Calculated properties

At the the study of adsorption in HSE06 (starting from r²SCAN+rVV10's structures) level, the (010) surface of CsAlSe2 (C2/c) shows a DFT-HSE06 adsorption energy of atomic hydrogen of 2.11 eV.
According to r²SCAN, Hf3ZrBN3 (Pm-3m, #221) has a bulk modulus B_0 of 246 GPa.
According to RPBE, a (111) slab of HfCoPt2 (P4/mmm, #123) has a DFT-RPBE adsorption energy E_ads of H of -0.47 eV, a DFT-RPBE adsorption energy E_ads of S of -1.89 eV and a RPBE adsorption energy of H relative to that of S of 1.43 eV.
According to HSE06 with spin-orbit coupling where it matters, at 300 K, Ag2InGaTe2Se2 (C2, #5) has a m*_DOS,h (HSE06) of 0.50 m0.